Computed values

interstitial Ga near the a-Al2O3/a-InGaZn4O7 interface, 1.0 Å into amorphous InGaZn4O7 from interface 1, bonded to 5 O at charge +3 and to 3 O + 1 Zn at charge +1 | r2SCAN (remark: one site in one model; a metastable level in HSE06; includes a wider rearrangement of the stack; the defect moves or rebonds away from this site; the same calculation in HSE06 missed its lab check) | transition level above valence band of amorphous InGaZn4O7 (+2/+1) 1.25 eV
SrTiO3 in the amorphous state, reaction Sr-O + H2 → Sr-H + H-O of one molecule with one Sr-O bond, averaged over 3 representative bonds | r²SCAN+rVV10 (remark: barely checked against measurements; a learned potential made the glass; probably about 0.2 eV too low, to judge by coupled cluster on molecules; the search is unsure in glasses with a metal; reducing the cations instead may be far more favourable; many such bonds gave no path; at some sites the attacked bond doesn't fully break) | transition-state energy (relative to the free gas and the empty glass) 1.65 eV
α-cristobalite SiO2(101) surface with 4.9 single silanol groups per nm², N atom (in C7H14HfN3; bonded to H, N and Hf; accepting an H bond from O, donating an H bond to O) of the adsorbed product of the step O-Hf(C5H5)(NMe2)2* + N2H4 → O-Hf(C5H5)(NMe2)(NHNH2)* + HNMe2 (earlier: HfCp(NMe2)3 binds at O-H and loses NMe2 as HNMe2), adsorbed at a surface density of 0.61 × 10¹⁴ per cm² | HSE06 ΔSCF on r²SCAN+rVV10 geometries (remark: its lab check passed, but had no case like this; the product may have lower forms) | core-level N 1s binding energy (from the vacuum level of the adsorbate-free surface, calibrated to one measured line) 404.62 eV
MoF6 on CH3-covered, Si-terminated Mo3Si(110) (CH3 coverage 5.9 nm⁻²), slab cell with a surface area of 1.35 nm² | rev-vdW-DF2 (remark: the layer rearranges into a higher form than its reference, and a lower one may exist) | net Bader charge on the adsorbate -1.62 e | work function change on adsorption 0.81 eV | highest harmonic wavenumber of the adsorbate 642 cm-1
clean Si(100)-p(2×2) with buckled dimers, N atom (in C6H18N3Ti; bonded to 2 C and Ti, and to Si of the surface) of the adsorbed product of the step Ti(NMe2)4 → Ti(NMe2)3* + NMe2*, adsorbed at a surface density of 0.85 × 10¹⁴ per cm² | r²SCAN ΔSCF on r²SCAN+rVV10 geometries (remark: its lab check passed, but had no case like this; the product may have lower forms) | core-level N 1s binding energy (from the vacuum level of the adsorbate-free surface, calibrated to one measured line) 404.62 eV
amorphous InZnO_x (In/Zn = 1/3), O atom (bonded to 2 In and 2 Zn; 4.00 Å from the defect) at interstitial H (charge -1; as H on metal; nearest metals Zn at 1.6 Å, In at 1.9 Å, Zn at 2.7 Å, Zn at 3.0 Å and Zn at 3.1 Å) | LAK on r²SCAN geometries (remark: such values missed their lab check; a learned potential made the glass; usually not the lowest form at this charge) | quadrupole coupling C_Q of ¹⁷O 3.38 MHz
Al(CH3)3_ad → Al(CH3)2_ad + CH3_ad on F-precovered RuAl(100) (Al-term., 13.0 F_ad/nm²), slab cell with a surface area of 1.07 nm² | harmonic transition-state theory on RPBE//rev-vdW-DF2 (remark: the surface itself rearranges; the layer rearranges into a higher form than its reference, and a lower one may exist; an earlier saddle may be higher) | log10 of the backward rate constant in s⁻¹ (300 °C, per site at unit coverages) 4.4
hexagonal La2O3, pair made of Hf on the La site and a vacant La site (HfLa–VLa), charge -1, spin 1/2, about C1 symmetry, nucleus: Hf with 6 O at 2.07 to 2.15 Å, part of the defect, 3.37 Å from the atom with the most spin | DD-PBE0 on HSE06 geometries (remark: this charge is never the stable one; not fully relaxed) | net spin on the atom (in its Voronoi cell) -0.006 electrons
substitutional Sb at the Si dangling-bond site (three N neighbours) near the interface between Si3N4 and the polar faces of GaN, 5.1 Å into amorphous Si3N4 from interface 2 (N face, (000-1), of GaN) | HISS (remark: one site in one model; shallow levels aren't counted; the carrier is trapped on other atoms nearby) | stable charge with the Fermi level at the VBM of GaN 2 e | stable charge with the Fermi level at the CBM of GaN -2 e
amorphous mixed oxide of indium, gallium and zinc in the atomic proportions 3:2:1, In atom (neighbours O at 2.05, 2.07, 2.14, 2.16 and 2.28 Å; nearest metal Ga at 2.85 Å; 2.43 Å from the defect) at an O vacancy (charge +2; the missing O was bonded to 4 In; nearest metals In at 2.4 Å, In at 2.4 Å, In at 2.6 Å, In at 2.7 Å and Ga at 3.3 Å) | r2SCAN (remark: not checked against measurements; a learned potential made the glass; includes a lasting rearrangement of the glass; without the cell's charged background, about 0.2 eV higher per unit of positive charge; with the core hole its sign may differ) | initial-state In 1s binding-energy shift (relative to its element's mean in the defect-free film) 0.45 eV | initial-state In 1s binding-energy shift (relative to the same atom without the defect) 0.27 eV
reaction ZrCpCl3(g) + 99/16 [Al(CH3)2Cl]2(g) → ZrAl3(s) + 17/4 Al(CH3)2Cp(g) + 41/8 AlCl3(g) + 65/4 H2(g) | RPBE//rev-vdW-DF2 (remark: this method missed its lab check, putting depositions too far uphill) | electronic reaction energy 17.94 eV | reaction free energy with each gas at 1 bar (200 °C) 5.10 eV | reaction free energy with each gas at 1 bar (300 °C) 3.03 eV | reaction free energy with each gas at 1 bar (400 °C) 0.96 eV
Zn4SeS3 [P-43m], Rh on Zn's site, an ordered alloy | DD-RSH-CAM | lowest stable charge -1 e
MFM capacitor at V = 0 (film: Pca21 Hf0.5Zr0.5O2 (001), both electrodes: Mo (110)), 8 cation planes thick, ordered alloy, bcc Mo strained to fit the film, abrupt single-domain model, polarization counted from cubic fluorite, with 1/2 O removed and 1/2 N added for each outermost cation at its top interface, polarized toward the top interface | LDA on r²SCAN+rVV10 geometries (remark: not checked against measurements) | out-of-plane electric field in the film (negative if it opposes the polarization) -0.6 MV/cm
the aqueous cleavage of the Si-N bond of Si(OSi(OH)3)(OH)2-NHSiH3 (a cluster model of nitride with silica on it) by HO2⁻ (keeping its O-O bond), 3 further explicit waters, etchant at 1 mol/L, associative path | PBE0-D3(BJ)/SMD//B3LYP-D4 (remark: this method missed its lab check; ωB97M-V's Si-N barriers are far below those from measured etch rates) | Gibbs energy barrier at 25 °C (largest rise from the reactants or any minimum reached first) 44.8 kJ/mol | log10 of the Eyring rate per bond in s⁻¹ (25 °C, 1 mol/L of etchant) 4.9
VC [Fm-3m], tensile axis ∥ [100], all other σij = 0 | r2SCAN (remark: past the first instability in r2SCAN) | distance between the V-C neighbours that the load stretches most (at 20% tensile strain) 2.487 Å | distance between the V-C neighbours that the load stretches most (at 22.5% tensile strain) 2.539 Å
Ir(111)-(2×2) with 0.25 ML of O in fcc sites, surface Ir atom (bonded to 9 Ir, and to O of the adsorbate; 1.2 Å below the adsorbate-free surface's top heavy atom) beside intact adsorbed MoOCl4, adsorbed at a surface density of 0.98 × 10¹⁴ per cm² | r²SCAN ΔSCF on r²SCAN+rVV10 geometries (remark: its lab check passed, but had no case like this; at best metastable, as a reacted form is lower) | core-level Ir 4f7/2 binding energy (from the Fermi level, calibrated to one measured line) 60.45 eV | core-level Ir 4f7/2 binding-energy shift (relative to the substrate's own line) -0.36 eV | initial-state part of the Ir 4f7/2 shift (relative to the substrate's own line) -0.37 eV | final-state (screening) part of the Ir 4f7/2 shift (relative to the substrate's own line) 0.01 eV
beta-Ga2O3, Se on the O site (SeO), 3-fold Ga-coordinated O site, mean distance 1.91 Å, total magnetic moment 0 μB for q = +2 and 1 μB for q = +1 | HSE06 (remark: a lower electronic state was found; one charge is never the lowest (negative U); one vibration describes it poorly; the host also self-traps holes; such barriers missed their lab check, and real ones can be far lower) | classical capture barrier from the configuration-coordinate curves (hole capture at charge +1) 0.01 eV
amorphous mixed oxide of indium, gallium and zinc in the atomic proportions 3:1:2, O atom (neighbours Ga at 1.84 Å (which has 4 O), Zn at 1.95 Å (4 O), Ga at 1.96 Å (5 O); 2.96 Å from the defect) at an O vacancy (charge 0; the missing O was bonded to 1 In, 1 Ga and 2 Zn; nearest metals In at 1.4 Å, Zn at 1.8 Å, Zn at 2.6 Å, Ga at 3.0 Å and Ga at 3.6 Å) | r²SCAN with a full core hole (remark: such values missed their lab check; a learned potential made the glass) | shift of the onset of the O K-edge absorption (relative to the same atom without the defect) -0.37 eV | shift of the centroid of the O K-edge absorption (relative to the same atom without the defect) 0.31 eV
Cu-for-Ta substitution at the (10-12) twin interface in WC-type TaN, 1 solute atom per 0.69 nm² | PBEsol (remark: not checked against measurements) | Rice-Wang change in the work of separation per solute atom (negative if embrittling) (solute at its most stable site on either fracture surface) -1.68 eV
amorphous InGaO_x (In/Ga = 1/2), O atom (bonded to 3 In and 1 Ga; 3.60 Å from the defect) at an O vacancy holding one H (charge -1; as H on metal; the missing O was bonded to 3 Ga; nearest metals Ga at 1.9 Å, Ga at 2.2 Å, Ga at 2.5 Å, Ga at 2.5 Å and Ga at 2.9 Å) | r2SCAN (remark: such values missed their lab check; a learned potential made the glass; metals trap two of the electrons, and in HSE06 such forms are almost never as stable as charge +1; includes a lasting rearrangement of the glass) | quadrupole coupling C_Q of ¹⁷O 2.86 MHz | field-gradient asymmetry η 0.72
a single F adatom on monolayer h-BN | HSE06//r²SCAN+rVV10 (remark: the same calculation in r2SCAN+rVV10 missed its lab check on barriers) | hopping diffusion barrier in the easiest direction 0.416 eV
an O vacancy near the interface of amorphous La2O3 on amorphous SiO2, 1.2 Å into the amorphous SiO2 from interface 1, total charge 0, reaction: Si-Si + H2 → Si-H + H-Si | HISS + transition-state theory with a kT/h prefactor (remark: one path at one site in one model; may include a change elsewhere in the stack; not checked against measurements) | log10 of the zero-point-corrected forward rate per second (at 125 °C) -16.9 | log10 of the zero-point-corrected forward rate per second (at 400 °C) -4.5 | log10 of the zero-point-corrected reverse rate per second (at 125 °C) -23.2 | log10 of the zero-point-corrected reverse rate per second (at 400 °C) -8.2
cubic Y2O3 [Ia-3], pair made of Al on the Y site and Si on the Y site (AlY–SiY), charge 0, spin 1/2, on the Y site with 6 O at a mean 2.28 Å and the Y site with 6 O at a mean 2.28 Å, about C1 symmetry, nucleus: Y with 6 O at 2.20 to 2.72 Å, with the most spin | DD-PBE0 on HSE06 geometries (remark: hardly checked against measurements for such a metal; this charge is never the stable one; the orbital term is left out, and may be large; the isotropic part lacks core polarization) | isotropic ⁸⁹Y hyperfine coupling a -86.0 MHz | axial ⁸⁹Y hyperfine coupling b (A∥ = a + 2b) -4.68 MHz
NiCl* → Ni* + Cl* on Al-terminated NiAl(100) | harmonic transition-state theory on optB88-vdW//rev-vdW-DF2 (remark: the same calculation in rev-vdW-DF2 missed its lab check on barriers) | log10 of the forward rate constant in s⁻¹ (200 °C) 9.3 | log10 of the forward rate constant in s⁻¹ (300 °C) 9.9 | log10 of the forward rate constant in s⁻¹ (400 °C) 10.3 | log10 of the backward rate constant in s⁻¹ (300 °C, per site at unit coverages) 9.3